DFT results

According to HSE06 ΔSCF on r²SCAN+rVV10 geometries, a surface Al atom (bonded to 6 O; 0.7 Å below the adsorbate-free surface's top heavy atom) beside the adsorbed product of the step SiMe3Cl → SiMe3* + Cl* on bare α-Al2O3(0001) (coverage 0.73 per nm²) (remark: its lab check passed, but had no case like this; the product may have lower forms) has a XPS chemical shift of Al 2p3/2 from the substrate component of 0.05 eV.

At the RPBE ΔSCF on r²SCAN+rVV10 geometries level, a surface Al atom (bonded to 6 Ru and 4 Al, and to C of the adsorbate; level with the adsorbate-free surface's top heavy atom) beside intact adsorbed CH2 on clean (110)-oriented RuAl surface (adsorption density 1.00 nm⁻²) (remark: its lab check passed, but had no case like this) shows a XPS chemical shift of Al 2p3/2 from the substrate component of 0.58 eV.